Simulation summary

NiGe4 in R-3m | DFT-r2SCAN | volume per atom 19.1 Å3/atom
CrTiF8 in P-1, no. 2 | r2SCAN+U+rVV10 | volume per atom 12.8 Å3/atom
Sr<sub>3</sub>AlWN<sub>5</sub> in C2/c | DFT-r2SCAN | volume per atom 16.5 Å3/atom
Cr<sub>2</sub>Ge in Pnma | DFT-r2SCAN | volume per atom 14.6 Å3/atom
TiRu<sub>2</sub> in P2<sub>1</sub>/m | DFT-r2SCAN | volume per atom 14.2 Å3/atom
strontium arsenide in Cmcm, non-spin-polarized | DFT-r2SCAN | volume per atom 34.1 Å3/atom
SrCdHf2O6 in Pmc21 | DFT-r2SCAN | volume per atom 13.0 Å3/atom
TiVGe in P-62m | revTPSS | volume per atom 14.8 Å3/atom
HfO(CO3) in Pbca | r2SCAN+rVV10 | volume per atom 10.4 Å3/atom
CrNb<sub>2</sub>O<sub>6</sub> in P4<sub>2</sub>/mnm | r2SCANh | volume per atom 11.1 Å3/atom
Ga<sub>2</sub>SiTe<sub>5</sub> in P4<sub>2</sub>/m | r2SCAN+rVV10 | volume per atom 31.9 Å3/atom
Rb3Na2SiP3 in Ibam | LAK | volume per atom 27.3 Å3/atom
Dy<sub>2</sub>PdGeO<sub>6</sub> in P4<sub>2</sub>/mnm | DFT-r2SCAN | volume per atom 12.7 Å3/atom
TaFeSi in Pnma | DFT-r2SCAN | volume per atom 13.6 Å3/atom
KAl23O34 in Amm2 | DFT-HSE06 | volume per atom 10.1 Å3/atom
FeSiP in P4/nmm | DFT-r2SCAN | volume per atom 12.5 Å3/atom
Zr<sub>6</sub>Si in I4/mmm | DFT-r2SCAN | volume per atom 23.0 Å3/atom
Sr16Ti9Tc7O48 in Fm-3m | r2SCAN+U | volume per atom 12.2 Å3/atom
CaSnNbN<sub>3</sub> in Cc, non-spin-polarized | DFT-r2SCAN | volume per atom 19.3 Å3/atom
Sr<sub>2</sub>N<sub>3</sub>H in I4<sub>1</sub>md | DFT-r2SCAN | volume per atom 14.7 Å3/atom
ordered InTe<sub>0.5</sub>Se<sub>0.5</sub> in P-6m2 | r2SCAN+rVV10 | volume per atom 32.5 Å3/atom
K<sub>3</sub>Li<sub>2</sub>Ti<sub>2</sub>F<sub>11</sub> in Immm | r2SCAN+U | volume per atom 14.2 Å3/atom
Zn<sub>3</sub>NiFe<sub>8</sub>O<sub>16</sub> in C2 | r2SCAN+U | volume per atom 10.8 Å3/atom
ScZrPt2GeAs in P21/m | r2SCAN+D4 | volume per atom 17.0 Å3/atom
Sc<sub>4</sub>Si<sub>3</sub> in Cmcm | DFT-r2SCAN | volume per atom 19.0 Å3/atom
Li<sub>2</sub>BeCl<sub>4</sub> in Fddd | DFT-r2SCAN | volume per atom 20.9 Å3/atom
Ta<sub>4</sub>MoC<sub>4</sub> in P4/nmm | DFT-r2SCAN | volume per atom 11.7 Å3/atom
BeB<sub>9</sub>O<sub>13</sub>(OH)<sub>3</sub> in P1 | DFT-r2SCAN | volume per atom 6.9 Å3/atom
Nb<sub>2</sub>Fe in Pmmm | DFT-PBEsol | volume per atom 15.1 Å3/atom
Pd<sub>5</sub>Ag<sub>2</sub>Si<sub>3</sub> in P1 | DFT-r2SCAN | volume per atom 14.9 Å3/atom
TaVC in P3m1 | DFT-r2SCAN | volume per atom 12.4 Å3/atom
La<sub>2</sub>AlSe<sub>5</sub> in P1 | r2SCAN+rVV10 | volume per atom 25.8 Å3/atom